Simulation summary

SmOF (#166); DFT (PBEsol); magnetization M: 1.67 μ_B/atom
NbSnS₂Se₂ (#164); rVV10; lowest zone-center optical phonon frequency (negative if imaginary): 30.24 cm⁻¹